Computed values

Q: What does transition-state theory on optB88-vdW//r²SCAN+rVV10 give for the reaction O-H* + Ru(EtCp)2 → O-Ru(EtCp)* + EtCpH (Ru(EtCp)2 = bis(ethylcyclopentadienyl)ruthenium) at a full inhibitor layer of (dimethylamino)dimethyl(octyl)silane (bound by SiMe2(nOct)(NMe2) + H* → SiC10H23* + C2H7N; 2.8 per nm²) on a-SiO2 (4.1 OH/nm²) (1.45 nm² surface unit cell, gas-phase pressure of 10 Pa) (remark: not checked against measurements; from a constrained structure, not a true saddle; one patch of a glass that a learned potential made; the slab has a lower form; with estimated vibrations)?
A: The log10 k_fwd (k_fwd in s⁻¹, adsorbed reactant) at 250 °C is -64.5.

Task: estimate the transition-state theory on optB88-vdW//r²SCAN+rVV10 result for the reaction O-[C3H7Cl2Si]* + HfCl4 → O-HfCl3* + [C3H7Cl2Si]Cl* at a full inhibitor layer of trichloro(propyl)silane (bound by Si(nPr)Cl3 + H* → SiC3H7Cl2* + HCl; 2.5 per nm²), less one molecule per cell, on a-HfO2 (6.7 OH/nm²) (1.19 nm² surface unit cell, gas-phase pressure of 10 Pa) (remark: not checked against measurements; an unconfirmed saddle; one patch of a glass that a learned potential made; with estimated vibrations).
Answer: log10 k_fwd (k_fwd in s⁻¹, adsorbed reactant) at 250 °C 0.1

Task: estimate the transition-state theory on rev-vdW-DF2//r²SCAN+rVV10 result for the reaction HfCl4 → HfCl3* + Cl* at a full inhibitor layer of butanal (bound by butanal → C4H7O* + ½ H2; 5.6 per nm²), less one molecule per cell, on bare TiN(100) (1.78 nm² cell, gas at 10 Pa) (remark: not checked against measurements; from a constrained structure, not a true saddle; other bonds change too; the top may be a constrained point on the way into the layer; with estimated vibrations).
Answer: log10 k_fwd (k_fwd in s⁻¹, adsorbed reactant) at 250 °C 5.9

Task: estimate the transition-state theory on HSE06-D3(BJ)//r²SCAN+rVV10 result for the reaction Ru(tmm)(CO)3 → Ru(tmm)(CO)2* + CO (Ru(tmm)(CO)3 = tricarbonyl(trimethylenemethane)ruthenium) at a full inhibitor layer of 3-hexyne (bound by hexyne + H* → C6H11*; 2.8 per nm²) on wurtzite CoO(0001) with 5.7 bridging OH per nm² (a model of cobalt's native oxide) (1.40 nm² cell, gas at 10 Pa) (remark: not checked against measurements; from a constrained structure, not a true saddle; with estimated vibrations).
Answer: log10 k_fwd (k_fwd in s⁻¹, adsorbed reactant) at 250 °C -30.3

Task: estimate the transition-state theory on optB88-vdW//r²SCAN+rVV10 result for the reaction O-H* + HfCl4 → O-HfCl3* + HCl at a full inhibitor layer of bis(dimethylamino)dimethylsilane (bound by SiMe2(NMe2)2 + H* → SiC4H12N* + C2H7N; 1.8 per nm²) on a-Al2O3 (7.2 OH/nm²) (1.11 nm² surface unit cell, gas-phase pressure of 10 Pa) (remark: not checked against measurements; a lower path may exist; from a constrained structure, not a true saddle; one patch of a glass that a learned potential made; the slab has a lower form; the top may be a constrained point on the way into the layer; with estimated vibrations).
Answer: log10 k_fwd (k_fwd in s⁻¹, adsorbed reactant) at 250 °C 3.9

Q: What does transition-state theory on HSE06-D3(BJ)//r²SCAN+rVV10 give for the reaction Ru(acac)2(CO)2 → Ru(acac)2(CO)* + CO (Ru(acac)2(CO)2 = bis(acetylacetonato)dicarbonylruthenium) on a-Si3N4 with 4.3 NH2/nm² and 4.3 NH/nm² (2.33 nm² surface unit cell, gas-phase pressure of 10 Pa) (remark: r2SCAN+rVV10 missed its lab check on sticking probabilities; its edge-sharing tetrahedra may be unusually reactive; one patch of a glass that a learned potential made; the saddle may be that of another motion; the slab has a lower form; with estimated vibrations)?
A: The log10 k_fwd (k_fwd in s⁻¹, adsorbed reactant) at 250 °C is -5.7.

Task: estimate the transition-state theory on optB88-vdW//r²SCAN+rVV10 result for the reaction CoCp2 → Co(C5H5)* + C5H5* (CoCp2 = bis(cyclopentadienyl)cobalt) at a full inhibitor layer of butanethiol (bound by BuSH → C4H9S* + ½ H2; 5.7 per nm²), less one molecule per cell, on pristine Ru(0001) (1.57 nm² surface unit cell, gas-phase pressure of 10 Pa) (remark: not checked against measurements; an upper limit; from a constrained structure, not a true saddle; the true top may be higher; with estimated vibrations).
Answer: log10 k_fwd (k_fwd in s⁻¹, adsorbed reactant) at 250 °C -5.2

Q: What does transition-state theory on ωB97M-V//r²SCAN+rVV10 give for the reaction Si-H* + Si3H8 → Si-SiH2(SiH3)* + SiH4 on Si(110), with one H on each top Si atom (1.25 nm² cell, gas at 10 Pa) (remark: r2SCAN+rVV10 missed its lab check on sticking probabilities; with estimated vibrations)?
A: The log10 k_fwd (k_fwd in s⁻¹, adsorbed reactant) at 250 °C is -14.6.

Task: estimate the transition-state theory on optB88-vdW//r²SCAN+rVV10 result for the reaction [C4H9S]* + Mo(MeCp)(CO)2(NO) → MeCp* + [C4H9S]Mo(CO)2(NO) (Mo(MeCp)(CO)2(NO) = dicarbonyl(methylcyclopentadienyl)(nitrosyl)molybdenum) at a full inhibitor layer of butanethiol (bound by BuSH → C4H9S* + ½ H2; 6.1 per nm²) on pristine W(110) (1.48 nm² surface unit cell, gas-phase pressure of 10 Pa) (remark: not checked against measurements; a structure isn't fully relaxed; an inhibitor lifts off the surface, over an unknown barrier; from a constrained structure, not a true saddle; includes a rearrangement of the surface; other bonds change too; the top may be a constrained point on the way into the layer; with estimated vibrations).
Answer: log10 k_fwd (k_fwd in s⁻¹, adsorbed reactant) at 250 °C -41.8

Q: What does transition-state theory on optB88-vdW//r²SCAN+rVV10 give for the reaction Ru(cymene)(chd·H)* + H2 → Ru(chd·H)(H2)* + cymene (with the co-reactant's H-H bond parted) on hydroxylated monoclinic ZrO2(-111), with 4.5 bridging OH per nm², carrying the product of O-H* + Ru(cymene)(chd) → O-Ru(cymene)(chd·H)* (1.33 nm² surface unit cell, gas-phase pressure of 10 Pa) (remark: not checked against measurements; a higher saddle may lie on the way; a lower path may exist; the saddle covers only part of the step)?
A: The log10 k_fwd (k_fwd in s⁻¹, adsorbed reactant) at 250 °C is 6.4.

Task: estimate the transition-state theory on r²SCAN+rVV10 result for the reaction O-H* + MoCl5 → O-MoCl4* + HCl at a full inhibitor layer of butanethiol (bound by BuSH + OH* → C4H9S* + H2O; 5.8 per nm²) on hexagonal La2O3(0001) surface with a hydroxyl density of 10.0 OH/nm² (1.20 nm² surface unit cell, gas-phase pressure of 10 Pa) (remark: not checked against measurements; from a constrained structure, not a true saddle; the slab has a lower form; the surface has many forms, and lower ones may exist; with estimated vibrations).
Answer: log10 k_fwd (k_fwd in s⁻¹, adsorbed reactant) at 400 °C -22.4

Task: estimate the transition-state theory on rev-vdW-DF2//r²SCAN+rVV10 result for the reaction Hf(OiPr)4 → C12H27HfO4* + H* (by C-H scission; Hf(OiPr)4 = tetraisopropoxohafnium) at a full inhibitor layer of aniline (bound by aniline → C6H6N* + ½ H2; 5.4 per nm²) on pristine Cu(111) (1.48 nm² surface unit cell, gas-phase pressure of 10 Pa) (remark: not checked against measurements; a higher saddle may lie on the way; a surface atom is drawn up, over an unknown barrier; an unconfirmed saddle; the inhibitors move aside, over an unknown barrier; with estimated vibrations).
Answer: log10 k_fwd (k_fwd in s⁻¹, adsorbed reactant) at 250 °C -10.0, decadic logarithm of the reverse reaction rate constant, k in s⁻¹, at 250 °C 9.2 and log10 of the reaction probability at 250 °C -23.9